According to hybrid DFT (HSE06), K$_3$V$_5$O$_{14}$ (potassium pentavanadate) (space group P$\bar{1}$, triclinic) has a theoretical smallest direct band-gap energy E$_g$,dir of 3.66 eV.